Computed values

## Ni3IrGe2 (Pmc2_1, no. 26)
r²SCAN results
C_abs/V of a small sphere in water (400–700 nm): 15 μm²/μm³
C_abs/V of a small sphere in water (700–1350 nm): 4.5 μm²/μm³

## CaPdTe (P6_3mc, no. 186)
r²SCAN results
C_abs/V of a small sphere in water (400–700 nm): 10 μm²/μm³
C_abs/V of a small sphere in water (700–1350 nm): 1.4 μm²/μm³